tetragonal rhodium zinc silicide (Rh2ZnSi2) (P4/mbm, no. 127) | SevenNet-0 (machine-learned potential) (remark: without LO-TO splitting) | highest optical phonon frequency at Γ: 373 cm-1
RbAgGe2 (P4/mmm) | r²SCAN (remark: without LO-TO splitting) | highest optical phonon frequency at Γ: 416 cm-1